| crystal | system | method | result |
|---|---|---|---|
| aqueous-phase [Sr(C₂HO₄)(H₂O)₆]+ | dodecahedral, singlet, ligand bound by 2 carboxyl O, protonated at carboxyl O; ligand, in any protonation state: oxalate | B3LYP-D4/C-PCM with no outer waters | O–H bond length for the most positively charged H 0.984 Å; zero-point energy (ZPE) 461.6 kJ/mol; coordination number of the Sr center 8 |
| aqueous-phase [Bi(NO₃)(OH)(H₂O)₅]+ | distorted pentagonal bipyramidal, singlet, ligand bound by 1 O; ligand, in any protonation state: nitrate | B3LYP-D4/C-PCM with no outer waters | O–H bond length for the most positively charged H 0.972 Å; zero-point energy (ZPE) 394.8 kJ/mol; coordination number of the Bi center 7 |
| aqueous-phase [Ir(C₂H₇NO)(H₂O)₄]3+ | octahedral, singlet, ligand bound by 1 alcohol OH and 1 amine N, protonated at coordinated alcohol O; ligand, in any protonation state: ethanolamine | B3LYP-D4/C-PCM with no outer waters | O–H bond length for the most positively charged H 0.975 Å; zero-point energy (ZPE) 546.8 kJ/mol; coordination number of the Ir center 6 |
| [WO₂(H₂SiO₄)(H₃SiO₄)(OH)(H₂O)]²⁻ dissolved in water | distorted octahedral, singlet, ligand bound by 2 O, protonated at O ×5; ligand, in any protonation state: silicate | B3LYP-D4/C-PCM with no outer waters | O–H bond length for the most positively charged H 0.969 Å; zero-point energy (ZPE) 338.0 kJ/mol; coordination number of the W center 6 |
| dication [Ga(C₅H₁₀NO₂S)(H₂O)₄]²⁺ in water | octahedral, singlet, ligand bound by 1 amine N and 1 carboxyl O; ligand, in any protonation state: L-methioninate | B3LYP-D4/C-PCM with no outer waters | O–H bond length for the most positively charged H 0.975 Å; zero-point energy (ZPE) 678.1 kJ/mol; coordination number of the Ga center 6 |
| [Ag(SO₄)(OH)]²⁻ dissolved in water | linear, singlet, ligand bound by 1 sulfuryl O; ligand, in any protonation state: sulfate | B3LYP-D4/C-PCM with no outer waters | O–H bond length for the most positively charged H 0.969 Å; zero-point energy (ZPE) 73.3 kJ/mol; coordination number of the Ag center 2 |
| aqueous [Pb(HSO4)(H2O)5]⁺ | roughly octahedral, singlet, ligand bound by 1 sulfuryl O, protonated at sulfuryl O; ligand, in any protonation state: sulfate | B3LYP-D4/C-PCM with no outer waters | O–H bond length for the most positively charged H 0.971 Å; zero-point energy (ZPE) 386.5 kJ/mol; coordination number of the Pb center 6 |